According to r2SCAN, CaMnTiN3 (Pmmn) has a magnetic moment of 0.00 μB/atom.
At the r2SCAN+U level, MgMoO3 (Cmcm) shows a K_0 of 165 GPa.
At the PBEsol level, tetragonal Mn5Ga2 (I4/mmm, No. 139) shows a V/N of 11.5 Å3/atom.
According to r2SCAN+rVV10, trigonal Cu3Sb2 (P3, No. 143) has a V/N of 19.0 Å3/atom.